Simulation summary

| Crystal | System | Theory | Remark | Core-level Mg 2p binding-energy shift (relative to Mg on Hf's site at charge -2) [eV] | Initial-state part of the Mg 2p shift (relative to Mg on Hf's site at charge -2) [eV] | Final-state (screening) part of the Mg 2p shift (relative to Mg on Hf's site at charge -2) [eV] |
|---|---|---|---|---|---|---|
| baddeleyite-type hafnium(IV) oxide | Mg_Hf–Cuᵢ complex, charge -3, atom: Mg with 7 O at 2.08 to 2.55 Å and 1 Cu at 2.53 Å, part of the defect | r²SCAN ΔSCF | such values missed their lab check, which had only other elements; the frozen core may make Mg's shifts 10 to 20% too large | -0.01 | 0.12 | -0.13 |